First-principles data

gallium zinc oxide (amorphous, 1 Ga per 5 Zn), Ga atom (neighbours O at 1.86, 1.87 and 1.88 Å; nearest metal Zn at 2.68 Å; 1.86 Å from the defect) with the most spin in its sphere at an O vacancy holding one H (charge 0; as H on metal; the missing O was bonded to 1 Ga and 3 Zn; nearest metals Zn at 1.6 Å, Ga at 1.9 Å, Zn at 2.3 Å, Zn at 2.3 Å and Ga at 3.2 Å) by HSE06 on r²SCAN geometries (remark: not checked against measurements; a learned potential made the glass; it may ionize in a larger cell; this method's Ga and In couplings were 30 to 70% too small in two measured radicals; the isotropic part lacks core polarization; this form is never the stable one in HSE06) -> isotropic hyperfine parameter for ⁶⁹Ga 2855 MHz, gallium-69 principal hyperfine value of least magnitude 2785 MHz, intermediate-magnitude principal component of the gallium-69 hyperfine interaction 2788 MHz, ⁶⁹Ga hyperfine principal value (largest in magnitude) 2992 MHz
indium gallium oxide (amorphous, 1 In per 2 Ga), Ga atom (neighbours O at 1.85, 1.86, 1.87 and 2.06 Å; H at 1.89 Å; nearest metal Ga at 2.81 Å; 1.45 Å from the defect) at an O vacancy holding one H (charge 0; as H on metal; the missing O was bonded to 1 In and 3 Ga; nearest metals Ga at 1.4 Å, Ga at 2.2 Å, In at 2.3 Å, Ga at 2.7 Å and Ga at 3.3 Å) by r2SCAN (remark: not checked against measurements; a learned potential made the glass; it may ionize in a larger cell; this method's Ga and In couplings were 30 to 70% too small in two measured radicals; the isotropic part lacks core polarization; this form is never the stable one in HSE06) -> isotropic hyperfine parameter for ⁶⁹Ga 236 MHz, gallium-69 principal hyperfine value of least magnitude 220 MHz, intermediate-magnitude principal component of the gallium-69 hyperfine interaction 220 MHz, ⁶⁹Ga hyperfine principal value (largest in magnitude) 268 MHz
gallium zinc oxide (amorphous, 5 Ga per 1 Zn), Ga atom (neighbours O at 1.87, 1.88, 1.90, 1.95 and 2.18 Å; nearest metal Ga at 2.91 Å; 6.79 Å from the defect) at an O vacancy (charge +1; the missing O was bonded to 4 Ga; nearest metals Ga at 1.8 Å, Ga at 2.0 Å, Ga at 2.2 Å, Ga at 2.4 Å and Ga at 3.0 Å) by LAK on r²SCAN geometries (remark: not checked against measurements; a learned potential made the glass; the isotropic part lacks core polarization; this form is never the stable one in HSE06) -> isotropic hyperfine parameter for ⁶⁹Ga 102 MHz, gallium-69 principal hyperfine value of least magnitude 99.0 MHz, intermediate-magnitude principal component of the gallium-69 hyperfine interaction 99.0 MHz, ⁶⁹Ga hyperfine principal value (largest in magnitude) 108 MHz
amorphous indium gallium zinc oxide with an atomic ratio of In:Ga:Zn = 1:4:1, Ga atom (neighbours O at 1.87, 1.89 and 1.91 Å; nearest metal Zn at 3.00 Å; 3.12 Å from the defect) with the most spin in its sphere at an O vacancy holding one H (charge 0; as H on metal; the missing O was bonded to 3 Ga; nearest metals Ga at 1.8 Å, Ga at 2.1 Å, Ga at 2.3 Å, Zn at 2.8 Å and Ga at 3.1 Å) by r2SCAN (remark: not checked against measurements; a learned potential made the glass; this method's Ga and In couplings were 30 to 70% too small in two measured radicals; the isotropic part lacks core polarization; this form is never the stable one in HSE06) -> isotropic hyperfine parameter for ⁶⁹Ga 4287 MHz, gallium-69 principal hyperfine value of least magnitude 4207 MHz, intermediate-magnitude principal component of the gallium-69 hyperfine interaction 4208 MHz, ⁶⁹Ga hyperfine principal value (largest in magnitude) 4447 MHz
amorphous indium gallium zinc oxide with an atomic ratio of In:Ga:Zn = 2:3:1, Ga atom (neighbours O at 1.83, 1.84 and 1.90 Å; nearest metal Zn at 2.91 Å; 1.83 Å from the defect) with the most spin in its sphere at an O vacancy (charge +1; the missing O was bonded to 1 In and 2 Ga; nearest metals Ga at 1.8 Å, In at 2.0 Å, Ga at 2.2 Å, Zn at 3.0 Å and In at 3.2 Å) by r2SCAN (remark: not checked against measurements; a learned potential made the glass; this method's Ga and In couplings were 30 to 70% too small in two measured radicals; the isotropic part lacks core polarization; this form is never the stable one in HSE06) -> isotropic hyperfine parameter for ⁶⁹Ga 1272 MHz, gallium-69 principal hyperfine value of least magnitude 1204 MHz, intermediate-magnitude principal component of the gallium-69 hyperfine interaction 1210 MHz, ⁶⁹Ga hyperfine principal value (largest in magnitude) 1401 MHz
amorphous indium gallium zinc oxide with an atomic ratio of In:Ga:Zn = 1:2:1, Ga atom (neighbours O at 1.83, 1.84 and 1.89 Å; H at 1.63 Å; nearest metal In at 2.94 Å; 1.63 Å from the defect) at an O vacancy holding one H (charge 0; as H on metal; the missing O was bonded to 2 In and 1 Ga; nearest metals Ga at 2.0 Å, In at 2.1 Å, In at 2.2 Å, In at 3.2 Å and Zn at 3.3 Å) by r2SCAN (remark: not checked against measurements; a learned potential made the glass; it may ionize in a larger cell; this method's Ga and In couplings were 30 to 70% too small in two measured radicals; the isotropic part lacks core polarization; this form is never the stable one in HSE06) -> isotropic hyperfine parameter for ⁶⁹Ga 404 MHz, gallium-69 principal hyperfine value of least magnitude 383 MHz, intermediate-magnitude principal component of the gallium-69 hyperfine interaction 385 MHz, ⁶⁹Ga hyperfine principal value (largest in magnitude) 443 MHz
gallium zinc oxide (amorphous, 2 Ga per 1 Zn), Ga atom (neighbours O at 1.85, 1.87, 1.91 and 2.20 Å; nearest metal Ga at 2.82 Å; 4.17 Å from the defect) at an O vacancy holding one H (charge 0; as H on metal; the missing O was bonded to 2 Ga and 1 Zn; nearest metals Ga at 1.6 Å, Zn at 1.8 Å, Ga at 3.0 Å, Zn at 3.3 Å and Ga at 3.4 Å) by HSE06 on r²SCAN geometries (remark: not checked against measurements; a learned potential made the glass; this method's Ga and In couplings were 30 to 70% too small in two measured radicals; the isotropic part lacks core polarization; this form is never the stable one in HSE06) -> isotropic hyperfine parameter for ⁶⁹Ga 832 MHz, gallium-69 principal hyperfine value of least magnitude 792 MHz, intermediate-magnitude principal component of the gallium-69 hyperfine interaction 794 MHz, ⁶⁹Ga hyperfine principal value (largest in magnitude) 909 MHz
amorphous indium gallium zinc oxide with an atomic ratio of In:Ga:Zn = 1:1:2, Ga atom (neighbours O at 1.84, 1.84, 1.88 and 2.11 Å; H at 1.90 Å; nearest metal Zn at 2.94 Å; 1.9 Å from the defect) at an O vacancy holding one H (charge 0; as H on metal; the missing O was bonded to 1 In, 1 Ga and 2 Zn; nearest metals In at 1.6 Å, Zn at 2.3 Å, Zn at 2.4 Å, Ga at 2.4 Å and Ga at 3.5 Å) by HSE06 on r²SCAN geometries (remark: not checked against measurements; a learned potential made the glass; this method's Ga and In couplings were 30 to 70% too small in two measured radicals; the isotropic part lacks core polarization; this form is never the stable one in HSE06) -> isotropic hyperfine parameter for ⁶⁹Ga 87.0 MHz, gallium-69 principal hyperfine value of least magnitude 73.0 MHz, intermediate-magnitude principal component of the gallium-69 hyperfine interaction 75.0 MHz, ⁶⁹Ga hyperfine principal value (largest in magnitude) 115 MHz
indium gallium oxide (amorphous, 1 In per 5 Ga), Ga atom (neighbours O at 1.87, 1.87 and 1.89 Å; nearest metal In at 2.95 Å; 1.66 Å from the defect) with the most spin in its sphere at an O vacancy holding one H (charge 0; as H on metal; the missing O was bonded to 1 In and 2 Ga; nearest metals Ga at 1.7 Å, In at 1.9 Å, Ga at 2.3 Å, Ga at 3.3 Å and In at 3.4 Å) by LAK on r²SCAN geometries (remark: not checked against measurements; a learned potential made the glass; the isotropic part lacks core polarization; this form is never the stable one in HSE06) -> isotropic hyperfine parameter for ⁶⁹Ga 3124 MHz, gallium-69 principal hyperfine value of least magnitude 3047 MHz, intermediate-magnitude principal component of the gallium-69 hyperfine interaction 3048 MHz, ⁶⁹Ga hyperfine principal value (largest in magnitude) 3276 MHz
amorphous In-Ga oxide (In:Ga = 1:1), Ga atom (neighbours O at 1.83, 1.86, 1.87 and 1.90 Å; nearest metal In at 3.12 Å; 5.82 Å from the defect) at an O vacancy holding one H (charge 0; as H on metal; the missing O was bonded to 1 In and 2 Ga; nearest metals Ga at 1.8 Å, In at 2.1 Å, Ga at 2.8 Å, In at 3.5 Å and Ga at 3.7 Å) by HSE06 on r²SCAN geometries (remark: not checked against measurements; a learned potential made the glass; it may ionize in a larger cell; this method's Ga and In couplings were 30 to 70% too small in two measured radicals; the isotropic part lacks core polarization; this form is never the stable one in HSE06) -> isotropic hyperfine parameter for ⁶⁹Ga 104 MHz, gallium-69 principal hyperfine value of least magnitude 101 MHz, intermediate-magnitude principal component of the gallium-69 hyperfine interaction 102 MHz, ⁶⁹Ga hyperfine principal value (largest in magnitude) 108 MHz
amorphous In-Ga-Zn oxide (In:Ga:Zn = 1:3:6), Ga atom (neighbours O at 1.81, 1.83, 1.86 and 1.94 Å; nearest metal Zn at 3.17 Å; 5.26 Å from the defect) at an O vacancy holding one H (charge 0; as H on metal; the missing O was bonded to 1 Ga and 3 Zn; nearest metals Zn at 1.8 Å, Zn at 2.0 Å, Ga at 2.2 Å, Zn at 2.5 Å and Zn at 3.2 Å) by r2SCAN (remark: not checked against measurements; a learned potential made the glass; this method's Ga and In couplings were 30 to 70% too small in two measured radicals; the isotropic part lacks core polarization; this form is never the stable one in HSE06) -> isotropic hyperfine parameter for ⁶⁹Ga 157 MHz, gallium-69 principal hyperfine value of least magnitude 150 MHz, intermediate-magnitude principal component of the gallium-69 hyperfine interaction 150 MHz, ⁶⁹Ga hyperfine principal value (largest in magnitude) 172 MHz